ZnO in F-43m, -4.5% (110) biaxial strain by LDA → wavenumber of the lowest-lying optical phonon at the Brillouin zone centre (negative if imaginary) 426.9 cm⁻¹
CaF2 in Fm-3m, +0.5% biaxial strain in the (111) plane by r²SCAN → wavenumber of the lowest-lying optical phonon at the Brillouin zone centre (negative if imaginary) 254.3 cm⁻¹, orientationally averaged electronic relative permittivity εr,∞ 2.189 [expt.: unstrained CaF2 (Fm-3m): electronic permittivity 2.06]
Ruddlesden–Popper KLaTiO4, pressure: 2.5 GPa by PBEsol → wavenumber of the lowest-lying optical phonon at the Brillouin zone centre (negative if imaginary) 63.99 cm⁻¹, orientationally averaged electronic relative permittivity εr,∞ 4.590, long-wavelength refractive index n∞ averaged over polarisation directions 2.142, optical birefringence (extraordinary minus ordinary) -0.125
Pb2ZrSnO6 in R3m by MACE-MPA-0+D3(BJ) (machine-learned potential) → wavenumber of the lowest-lying optical phonon at the Brillouin zone centre (negative if imaginary) -104.2 cm⁻¹
Sr4ScNbS8 in C2/m by MACE-MPA-0 (machine-learned potential) → wavenumber of the lowest-lying optical phonon at the Brillouin zone centre (negative if imaginary) -92.03 cm⁻¹
Cd6Mg2S3Se5 in R3m by PET-OMAD-S (machine-learned potential) → wavenumber of the lowest-lying optical phonon at the Brillouin zone centre (negative if imaginary) 29.67 cm⁻¹
CsYOS in Pmm2 by MACE-MPA-0 (machine-learned potential) → wavenumber of the lowest-lying optical phonon at the Brillouin zone centre (negative if imaginary) 47.68 cm⁻¹
Ge3Si in P-6m2, +3% uniaxial deformation along [0001] by PET-OMAD-S (machine-learned potential) → wavenumber of the lowest-lying optical phonon at the Brillouin zone centre (negative if imaginary) 51.63 cm⁻¹
HfTa3NbC5 in I4mm by SevenNet-l3i5 (machine-learned potential) → wavenumber of the lowest-lying optical phonon at the Brillouin zone centre (negative if imaginary) 75.65 cm⁻¹
rock-salt TiN in Fm-3m, -1.5% biaxial strain in the (110) plane by PET-OMat-S (machine-learned potential) → wavenumber of the lowest-lying optical phonon at the Brillouin zone centre (negative if imaginary) 492.2 cm⁻¹
SnGeO4 in Cmmm, +3% biaxial strain in the (010) plane, other dimensions held by CHGNet 0.3.0 (machine-learned potential) → wavenumber of the lowest-lying optical phonon at the Brillouin zone centre (negative if imaginary) 123.7 cm⁻¹
CrCoF2Cl2 in Cmmm by MACE-MPA-0 (machine-learned potential) → wavenumber of the lowest-lying optical phonon at the Brillouin zone centre (negative if imaginary) 107.3 cm⁻¹
GeGa2Te4 in R-3m by rVV10 → wavenumber of the lowest-lying optical phonon at the Brillouin zone centre (negative if imaginary) -54.82 cm⁻¹
WMo2 in Fmmm by EAM (force field) → wavenumber of the lowest-lying optical phonon at the Brillouin zone centre (negative if imaginary) 124.5 cm⁻¹
Ba2LaAg3O7 in Pmmm by MACE-MPA-0 (machine-learned potential) → wavenumber of the lowest-lying optical phonon at the Brillouin zone centre (negative if imaginary) -70.21 cm⁻¹
trigonal Te in P3121, -1.2% uniaxial deformation along [1-100] by LDA → wavenumber of the lowest-lying optical phonon at the Brillouin zone centre (negative if imaginary) 78.00 cm⁻¹
Be2Cd4SeTe5 in Pmm2 by PBEsol → wavenumber of the lowest-lying optical phonon at the Brillouin zone centre (negative if imaginary) 24.96 cm⁻¹
HfSi4C5 in I-4 by PBEsol → wavenumber of the lowest-lying optical phonon at the Brillouin zone centre (negative if imaginary) 200.3 cm⁻¹, orientationally averaged electronic relative permittivity εr,∞ 9.600, long-wavelength refractive index n∞ averaged over polarisation directions 3.098
GeSSe in P3m1 by LDA → wavenumber of the lowest-lying optical phonon at the Brillouin zone centre (negative if imaginary) 123.6 cm⁻¹
NaSrP in P-62m, +1% biaxial strain in the (0001) plane by PET-MAD-S 1.6 (machine-learned potential) → wavenumber of the lowest-lying optical phonon at the Brillouin zone centre (negative if imaginary) 88.06 cm⁻¹
WMoS2Te2 in P3m1, +3% (0001) biaxial strain by PET-OMat-S+D3(BJ) (machine-learned potential) → wavenumber of the lowest-lying optical phonon at the Brillouin zone centre (negative if imaginary) 26.16 cm⁻¹
Al4AsP3 in P-43m, +1.5% biaxial strain in the (111) plane by PBEsol → wavenumber of the lowest-lying optical phonon at the Brillouin zone centre (negative if imaginary) 116.8 cm⁻¹
elpasolite Cs2LiLaCl6, pressure: 1 GPa by PBE → wavenumber of the lowest-lying optical phonon at the Brillouin zone centre (negative if imaginary) 18.21 cm⁻¹, orientationally averaged electronic relative permittivity εr,∞ 2.928
Sc5InN6 in C2/m by MACE-MPA-0 (machine-learned potential) → wavenumber of the lowest-lying optical phonon at the Brillouin zone centre (negative if imaginary) 120.8 cm⁻¹
TaTi3Si4 in Pmmm by PET-OMat-S (machine-learned potential) → wavenumber of the lowest-lying optical phonon at the Brillouin zone centre (negative if imaginary) -25.15 cm⁻¹
BN, atomically thin sheet by r²SCAN → wavenumber of the lowest-lying optical phonon at the Brillouin zone centre (negative if imaginary) 828.6 cm⁻¹
KZnBi in P4/nmm by PBEsol → wavenumber of the lowest-lying optical phonon at the Brillouin zone centre (negative if imaginary) 20.95 cm⁻¹
GeSiO4 in Cmmm, +0.8% (001) biaxial strain by SevenNet-l3i5 (machine-learned potential) → wavenumber of the lowest-lying optical phonon at the Brillouin zone centre (negative if imaginary) 193.9 cm⁻¹
CuBiTe2 in Pnma by MACE-MPA-0 (machine-learned potential) → wavenumber of the lowest-lying optical phonon at the Brillouin zone centre (negative if imaginary) 17.77 cm⁻¹
Zn2SeS in P-4m2, -1% biaxial strain in the (001) plane by PBE → wavenumber of the lowest-lying optical phonon at the Brillouin zone centre (negative if imaginary) 67.26 cm⁻¹
beta-PbO2 in P42/mnm by r²SCAN → wavenumber of the lowest-lying optical phonon at the Brillouin zone centre (negative if imaginary) 46.44 cm⁻¹
4H-SiC in P63mc, +0.75% (0001) biaxial strain by PET-OMat-S (machine-learned potential) → wavenumber of the lowest-lying optical phonon at the Brillouin zone centre (negative if imaginary) 191.8 cm⁻¹